Co2ZnAl3 (P4/mmm), (101) surface plane, 10.9 Å film by r2SCAN meta-GGA => magnetic moment 0.23 μB/atom
PtAu (P4/nmm), neutral missing Au atom (v_Au), 36-atom cell by DFT (PBEsol) => density of states within about 0.4 eV of the Fermi level 0.912 states/eV per atom
TiPdGe (P31m), Nb substitutional on Pd (Nb_Pd), 1 in 9 by HSEsol (remark: doubtful: the average over energy may be far from the value at the Fermi level itself, and can even change the other way) => density of states within about 0.4 eV of the Fermi level 0.388 states/eV per atom
Hf11ZrFe2Ni2 (Amm2) by PET-OMat-S (machine-learned potential) => formation energy -0.16 eV/atom
magnesium boron nitride (Mg3BN3) (P4/mmm), In substitutional on Mg (In_Mg) (4-fold site), 1 in 24 by r2SCAN meta-GGA => lattice constant a 3.114 Å, lattice constant c 7.777 Å, mean distance from the doped site to its 4 nearest neighbours 2.216 Å, change in volume per atom 1.041 %
Sn2Pb3STe4 (Imm2) by r2SCAN meta-GGA => volume 32.6 Å³/atom
ReCr2O6 (P42/mnm), (100) surface, 6.7 Å film by r2SCAN+rVV10 => magnetic moment 0.70 μB/atom
Sr2Cu3O5 (Cmmm), C substitutional on O (C_O) (site 1 of 3), 5% C by HSE06 hybrid DFT (remark: doubtful: this method may have relaxed the cell to another structure than the given one) => density of states within about 0.4 eV of the Fermi level 0.155 states/eV per atom